First-principles data

SnPtCd (F-43m) / HSE06 hybrid DFT (remark: without LO-TO splitting) / highest zone-center phonon frequency: 141 cm⁻¹
Al3MoTi2 (Cmmm) / EAM (force field) / shear modulus (Hill average): 19.91 GPa / Young's modulus (Hill average): 54.07 GPa / Poisson's ratio (Hill average): 0.358 / longitudinal speed of sound in a polycrystal: 4.562 km/s / transverse speed of sound in a polycrystal: 2.146 km/s / elastic Debye temperature: 277.2 K
TiAg2MgSe4 (I-4) / PET-OMat-S (machine-learned potential) / shear modulus (Hill average): 10.94 GPa / Young's modulus (Hill average): 30.47 GPa / elastic constant C11: 58.06 GPa / elastic constant C12: 42.28 GPa / elastic constant C13: 41.79 GPa / elastic constant C33: 55.54 GPa
C6N6O3 (P21/c), P = 2 GPa / HSE06+D3(BJ) / calculated band gap: 5.05 eV